Computed values

rev-vdW-DF2 gives decomposition of adsorbed MoO2(C2H5)Cl to adsorbed MoO2Cl and adsorbed C2H5 on the Mo(110) surface (remark: this method missed its lab check; the barrier may be too low, as DFT didn't follow the whole path; an earlier saddle may be higher) an activation energy from the adsorbed reactant of 0.36 eV. RPBE//rev-vdW-DF2 gives the reaction CH3N(CH)NH2* → CH3NCH* + NH2* on Ru(0001) an activation energy from the adsorbed reactant of 0.19 eV. rev-vdW-DF2 predicts that the reaction Rh(Cp)* → Rh(cyclo[CCHCHCHCH])* + H* on Rh(211) (remark: this method missed its lab check) has an activation energy from the adsorbed reactant of 1.01 eV. r2SCAN+rVV10//rev-vdW-DF2 gives decomposition of adsorbed CH2N(CH2)NH2 to adsorbed CH2NCH2 and adsorbed NH2 on the Ir(111) surface (remark: the same calculation in rev-vdW-DF2 missed its lab check) an activation energy from the adsorbed reactant of 1.32 eV. optB88-vdW//rev-vdW-DF2 gives the dissociation of adsorbed CCCCC to adsorbed CCCC and C on the Si termination of PtSi(011) (cell with b < a < c) (remark: the same calculation in rev-vdW-DF2 missed its lab check; a much lower path may exist) an activation energy from the adsorbed reactant of 2.28 eV. r2SCAN+rVV10//rev-vdW-DF2 predicts that the reaction SiH3Br* → SiH2Br* + H* on Si-terminated tetragonal MoSi2(112) (remark: the same calculation in rev-vdW-DF2 missed its lab check) has an activation energy from the adsorbed reactant of 0.37 eV and a transition-state energy referenced to the vapor-phase reactant of -0.04 eV. RPBE//rev-vdW-DF2 gives the surface reaction AlH2(CH3)_ads → AlH2_ads + CH3_ads at the Al/Ir-terminated (110) surface of IrAl (remark: a bond is so stretched that an adsorbate may be little more than its pieces; the barrier may be far too high, as the path may not begin at the reactant's lowest pose) an activation energy from the adsorbed reactant of 1.66 eV.